Task: estimate the MS2 result for a sheet of Ta2SiSe2.
Answer: work function 4.88 eV

Q: What does DFT (LDA) give for a sheet of NbWS2Se2 (+1% uniaxial strain along a shortest lattice vector) (remark: doubtful)?
A: The work function is 5.66 eV.

Task: estimate the DFT-r2SCAN result for a sheet of TaS2 (+3% biaxial strain in its plane).
Answer: work function 5.17 eV

Q: What does DFT-PBEsol give for a free-standing 2D crystal of IrRuCl₆ (uniaxially strained by +2% along a shortest lattice vector)?
A: The work function is 5.83 eV.